{"formula": "Y2CoFeCSi2", "sg": "#8", "xc": "PET-OMat-S (machine-learned potential)", "lowest zone-center optical phonon frequency (negative if imaginary) [1/cm]": 149.0}